DFT results

bare m-ZrO$_2$(-111) surface, C atom (bonded to 4 F) of intact adsorbed CF4, at a coverage of 0.75/nm² by r²SCAN+rVV10 → length of the shortest carbon–fluorine bond 1.31 angstrom, maximum bond distance r$_{max}$(C–F) 1.34 angstrom, z − z(top heavy atom of the adsorbate-free surface) 2.1 angstrom
4-atom Co cluster on bare distorted cubic TaN(100), lowest-energy isomer identified, without surface reaction by PBEsol (remark: the same calculation in r2SCAN+rVV10 missed its lab check; the intact adatom is only metastable; a soft, vacancy-free slab, unlike the real crystal; the flat form isn't level) → binding energy per atom relative to isolated adatoms (positive = bound) 0.62 eV, energy to remove one atom from the cluster as an isolated adatom 0.95 eV
the reaction SiBr3I* → SiBr3* + I* on Si/Ti-terminated C54-TiSi2(131) (axes a < b < c) by r²SCAN+rVV10//rev-vdW-DF2 (remark: not checked against measurements; an adsorbate has partly split) → reaction energy at infinite separation of the adsorbed species -1.46 eV
hexagonal La$_2$O$_3$(0001), originally bare, with an adsorbed HBr density of 0.8 nm⁻², in-plane supercell area: 1.20 nm2 by HSE06//r²SCAN+rVV10 → modification-induced vacuum level shift, measured against the potential deep inside the slab 0.42 eV
Ru (space group P63/mmc), randomly placed Ti atoms on Ru sites, 3.1 per 100 lattice sites by PBEsol → typical nearest-neighbor distance d(Ti–Ti) 3.71 angstrom, typical nearest-neighbor distance from Ti to Ru 2.64 angstrom, typical nearest-neighbor distance d(Ru–Ru) 2.61 angstrom
Al$_{0.25}$Ga$_{0.75}$N capped with Si$_3$N$_4$ on its polar surfaces, Ga atom (bonded to 3 N at 1.94 to 1.98 Å; 1.9 Å from the defect's centre; 4.0 Å into the Al0.25Ga0.75N from the interface at the N face (000-1) of Al0.25Ga0.75N) at an N vacancy (charge +1; 3.3 Å into the Al0.25Ga0.75N from the interface at the N face (000-1) of Al0.25Ga0.75N) in a stack by r²SCAN ΔSCF on HSE06 geometries (remark: atoms' shifts narrowly missed their lab check; one small model of the interface) → Ga 2p core-level shift relative to the mean binding energy inside defect-free Al$_{0.25}$Ga$_{0.75}$N 0.45 eV
SiH$_3$N(CH$_3$)$_2$ adsorbed at 2.9 PF$_3$ nm⁻² precoverage on the Ni-terminated δ-Ni$_2$Si(100) surface (axes b<a<c), periodic surface cell of 1.05 square nanometres by r²SCAN+rVV10//rev-vdW-DF2 (remark: the same calculation in rev-vdW-DF2 missed its lab check on clean surfaces; the layer rearranges into a higher form than its reference, and a lower one may exist; an adsorbed state may be short-lived; it may split as it lands) → adsorbate binding energy (negative = attractive) -2.19 eV, ΔΔE_ads vs. clean surface (positive = weaker binding) 0.37 eV
amorphous indium gallium zinc oxide with an atomic ratio of In:Ga:Zn = 3:2:1, O atom (bonded to 2 In, 1 Ga and 1 Zn; 2.84 Å from the defect) at an O vacancy (charge 0; the missing O was bonded to 1 In, 1 Ga and 1 Zn; nearest metals In at 1.8 Å, Ga at 2.5 Å, Zn at 2.6 Å, Zn at 2.7 Å and In at 3.3 Å) by LAK on r²SCAN geometries (remark: such values missed their lab check; a learned potential made the glass; it may ionize in a larger cell) → ¹⁷O quadrupolar coupling constant C_Q -3.71 MHz